- AlFeGe in I4mm, No. 107, As<sub>Ge</sub> defect, on 1 of 9 sublattice sites: DFT (r2SCAN) lattice parameter along the a axis 3.169 Å, lattice constant c 7.818 Å, average distance from the dopant site to its 10 nearest neighbors 2.598 Å, change in average atomic volume 0.807 %
- O<sub>6</sub>PtSrW in P312, No. 149: PET-OMAD-S (machine-learned potential) volume per atom 14.0 A^3/atom